First-principles data

Calculations on Cd2AsF (space group R3m) (at 2 GPa) with DFT-LDA (remark: doubtful: it relaxed to a cell whose proportions differ from the given one's by over 8%) yield a density of states N(E) averaged over approximately E_F ± 0.2 eV of 0.079 states/eV per atom.